Crystal  Space group  System  Functional  Remark  Result
β-silicon nitride  -  C_{N}-P_{Si} associate, most stable configuration of each charge state  HSE06 hybrid DFT  its two charges lie on unlike sites or axes; not checked against measurements  donor level (0/1+) above E_v 1.01 eV; pressure derivative of the (+1/0) level position above the valence-band maximum -5 meV/GPa; rate of change with pressure of E_C − E_T for the (+1/0) level 19 meV/GPa
the aqueous cleavage of the Si-O bond of SiF3-OSO2OH (a cluster model of SiO2 in sulfuric acid) by water (helped by H3PO4)  -  3 further explicit waters, etchant at 1 mol/L, associative path  r2SCAN-D4/SMD//B3LYP-D4  this method missed its lab check  ΔG‡ of TS4 (Si–O bond scission) measured from the separated reactants at 25 °C -42.7 kJ/mol; G_rel of the product complex (25 °C, reference: infinitely separated reactants) -62.6 kJ/mol
W (tungsten)  Im-3m  shear plane (110), shear direction [001], remaining stresses zero  r2SCAN meta-GGA  -  d(W–W) (most elongated W–W bond, shear strain γ = 38.5%) 3.451 angstrom
monoclinic HfO2, space group P21/c, doped with erbium (18.8% of cation sites) and containing 4.69% compensating oxygen vacancies  -  0 GPa, Hf26Er6O61 quasirandom supercell, single configuration  DFT (PBEsol)  -  mean static relative permittivity at constant strain 17.4; minimum principal value of the static relative permittivity tensor at fixed strain 15.5; intermediate principal static κ at fixed strain 17.8; highest principal static relative permittivity at constant strain 18.9
AlH(N(CH3)3) adsorbed on Al-terminated γ-TiAl(110)  -  -  RPBE//rev-vdW-DF2  the same calculation in rev-vdW-DF2 missed its lab check  formation energy ΔE_f with respect to solid aluminum and gaseous CH4, NH3 and H2 2.69 eV
non-crystalline Ga-Zn oxide of metal composition Ga:Zn = 1:2  -  Zn atom (neighbours O at 1.92, 1.97, 2.03 and 2.03 Å; nearest metal Zn at 2.85 Å; 5.23 Å from the defect) at an O vacancy (charge +1; the missing O was bonded to 1 Ga and 3 Zn; nearest metals Ga at 2.0 Å, Zn at 2.2 Å, Zn at 2.3 Å, Zn at 2.7 Å and Zn at 3.3 Å)  LAK on r2SCAN geometries  a learned potential made the glass; this form is never the stable one in HSE06  integrated s spin density within the atom's PAW sphere 0.002 electrons; p-orbital spin population in the atom's PAW sphere 0.001 electrons; d-projected spin population within the atomic PAW sphere 0.000 electrons
hydroxylated α-Al2O3(0001) surface with 15.3 bridging OH groups per nm²  -  Hf atom (bonded to 4 O, and to O of the surface) of intact adsorbed Hf(OEt)4, areal coverage of 0.73 per square nanometer  PBEsol ΔSCF on r2SCAN+rVV10 geometries  its lab check passed, but had no case like this; its calibration, in a metal, may not carry over; less sure for a transition metal in a compound  BE(Hf 4f7/2) relative to E_vac of the surface prior to adsorption (single-line experimental calibration) 20.53 eV
amorphous InGaZnO4 cooled from the melt at 3 K/ps  -  Ga atom (bonded to 4 O; 3.84 Å from the defect) at an O vacancy (charge 0; the missing O was bonded to 1 In, 1 Ga and 2 Zn; nearest metals Zn at 1.7 Å, Ga at 1.8 Å, Zn at 2.3 Å, In at 2.4 Å and Zn at 2.9 Å)  HSE06 on r2SCAN geometries  such values missed their lab check; a learned potential made the glass  nuclear quadrupole coupling constant C_Q of ⁷¹Ga -11.1 MHz
fcc Ir(111) junction with an Cl areal density of 6.9 × 10¹⁸ m⁻² between the two Ir leads  -  layers listed bottom to top, parallel close-packed rows, the two electrodes aligned  DFT (PBEsol)  the same calculation in r2SCAN missed its lab check; an idealized interface  smallest work of separation among the possible fracture planes 1.82 J m⁻²
interstitial O in amorphous Ga-Zn oxide (Ga:Zn = 2:1)  -  at a site where it rests at charge 0 as a peroxide ion, with O bonded to Ga at 2.06 Å, Ga at 2.22 Å, and O bonded to Ga at 1.95 Å, Ga at 2.08 Å, Fermi level at the conduction band minimum, against ½O2  r2SCAN meta-GGA  a learned potential made the glass; not checked against measurements, and a related check on crystals missed; a single hole may be bound too weakly; one site in one model  E_form, charge state -1 -0.20 eV
amorphous Ga-Zn oxide (Ga:Zn = 5:1)  -  Ga atom (bonded to 4 O; 3.42 Å from the defect) at an O vacancy holding one H (charge -1; as H on metal; the missing O was bonded to 3 Ga; nearest metals Ga at 1.3 Å, Ga at 2.0 Å, Ga at 2.4 Å, Ga at 3.0 Å and Ga at 3.5 Å)  r2SCAN meta-GGA  such values missed their lab check; a learned potential made the glass; metals trap two of the electrons, and in HSE06 such forms are almost never as stable as charge +1  nuclear quadrupole coupling constant C_Q of ⁷¹Ga 41.8 MHz; asymmetry η_Q of the quadrupole coupling tensor 0.28
S at the Σ11 (113)[1-10] symmetric tilt grain boundary in fcc Cu  -  substituting for Cu, 4.72 solute atoms per nm²  r2SCAN + Landauer transport  this method missed its lab check on pure metals' clean boundaries; may not be converged  ΔRA relative to the clean boundary 0.676 fΩ m²; resistance–area product (RA) 0.741 fΩ m²; mean reflection coefficient for electrons 45.7 %; G/A (Landauer) 0.6166 ×10¹⁵ S/m²
adsorbate-free monoclinic HfO2(-111)  -  one impact of a neutral 50 eV Ar atom, θ = 0° from the surface normal, impact parameter b = 0.83 Å (O, depth 1.0 Å) and 1.46 Å (Hf, depth 1.5 Å), T_slab = 0 K, depth = 0 at the topmost host atom, negative above  r2SCAN molecular dynamics  one trajectory, not a mean  depth of the impinging particle after 0.8 fs of simulation time -2.77 angstrom; depth of the impinging particle after 5 fs of simulation time -2.12 angstrom; depth of the impinging particle after 9.2 fs of simulation time -1.47 angstrom; depth of the impinging particle after 13.4 fs of simulation time -0.82 angstrom; depth of the impinging particle after 17.9 fs of simulation time -0.18 angstrom; depth of the impinging particle after 23.4 fs of simulation time 0.44 angstrom
stepped (000-1) surface of 4H-SiC (bilayer step height), all other surface sites capped by H  -  reaction GeH4(g) → GeH3* + H* (dissociative adsorption) at two neighbouring atoms of a step's edge (bare Si and bare Si), 2.62 nm² simulation cell  transition-state theory on HSE06-D3(BJ)//r2SCAN+rVV10  r2SCAN+rVV10 missed its lab check on barriers; a barrierless path may exist; a spin crossing wasn't calculated; a structure isn't fully relaxed; its electronic state is in doubt  common logarithm of the barrier-crossing frequency per free site, in s⁻¹, from the gas at 1 Torr and 1100 °C 4.4; common logarithm of the barrier-crossing frequency per free site, in s⁻¹, from the gas at 1 Torr and 1350 °C 4.3; common logarithm of the barrier-crossing frequency per free site, in s⁻¹, from the gas at 1 Torr and 1600 °C 4.3
GaN(0001) with H2O on one quarter of the topmost Ga atoms and OH on all the others  -  band of the O-H stretch of hydrogen-bonded OH2 bonded to Ga (the 3rd highest in wavenumber of 5 such; one mode per cell), slab model with a cell area of 1.0 nm²  DFT (PBEsol)  the slab has an unscreened polarization field  harmonic frequency 2606 cm-1
rutile-phase TiO2  -  (111)-oriented film with 25% of the coherent strain on MoO2, C2/c symmetry, axes of the ideal rutile cell, a ≤ b, monodomain at 0 K and fixed strain  DFT-LDA  the same calculation in r2SCAN+rVV10 missed its lab check; undoped rutile TiO2 comes out much too soft  isotropic average of the static dielectric tensor 224; static out-of-plane permittivity 243; a-axis static dielectric constant 161; static dielectric tensor component ε_bb 161; static k value in the c direction 350
CdTe  F-43m  perfect screw dislocation, Burgers vector 1/2⟨110⟩, line along ⟨110⟩, core structure: shuffle set, in the middle of a six-membered ring, dipole array with cores 23 Å apart  HSE06 on r2SCAN geometries  this method missed its lab check  topmost filled level measured from the top of the bulk valence band, at a bulk gap of 1.52 eV 0.12 eV; lowest empty electronic level referenced to the bulk E_v (E_g,bulk = 1.52 eV) 1.41 eV
gas-phase dissociative ionization e⁻ + Ti(MeCp)Cl3 → Ti(MeCp)Cl2 + Cl⁺ + 2 e⁻  -  -  B2GP-PLYP-D3(BJ)//ωB97X-D3(BJ)  not checked against measurements  minimum energy thermochemically required for the reaction at 0 K 16.78 eV
OH-terminated α-cristobalite SiO2(101) bearing 4.9 single Si–OH groups per square nanometer  -  Ti atom (bonded to 4 Br, and to O of the surface) of intact adsorbed TiBr4, areal coverage of 0.61 per square nanometer  PBEsol ΔSCF on r2SCAN+rVV10 geometries  not checked against measurements; less sure for a transition metal in a compound  Ti 2p3/2 binding energy shift relative to Ti bonded to 4 Br in gas-phase TiBr4 -0.65 eV
second transition state in the aqueous cleavage of the B-O bond of BF2-OSi(OH)3 (a cluster model of borosilicate glass) by water (helped by H3PO4)  -  3 further explicit waters, etchant at 1 mol/L, associative path; at this point: 2 H transfers  B3LYP-D4/C-PCM  -  interatomic distance r(B-O) for the bond to the departing group 1.526 angstrom; imag. freq. (abs. value) 642 cm-1
encounter complex for gas-phase conversion of MoF6 and AlH3 into MoHF5 and AlH2F by ligand exchange  -  singlet spin state  PBE0-D3(BJ)//ωB97X-D3(BJ)  not checked against measurements  ΔH_298 with respect to the isolated reactants -22.3 kJ/mol
gaseous Hf(SiH3)(OMe)3  -  name: trimethoxo(silyl)hafnium  PBE0-D3(BJ)//ωB97X-D3(BJ)  not checked against measurements  first vertical ionization energy 8.51 eV; adiabatic IP 7.79 eV
bixbyite indium oxide  -  Se_{O} center, charge +2, atom: In with 4 O at 2.06 to 2.14 Å and 1 Se at 2.45 Å, 2.4 Å from the defect  PBEsol ΔSCF on r2SCAN geometries  such values missed their lab check, which had only other elements  In 3d BE shift referenced to the same crystallographic site in the pristine host 0.97 eV; ΔE_B(In 3d) relative to the perfect-crystal In site average 0.98 eV
surface-bound SiCl3I on silicon-terminated NbSi2(10-12)  -  -  RPBE//rev-vdW-DF2  the same calculation in rev-vdW-DF2 missed its lab check  energy of adsorption (negative = exothermic) 0.27 eV; formation energy relative to HCl(g), SiH4(g), HI(g) and H2(g) -2.34 eV